Simulation summary

MgZr3Ir2NiGa2 [Amm2]; DFT-LDA (remark: doubtful: it includes the strain energy of another functional's geometry); formation energy per atom: -0.71 eV/atom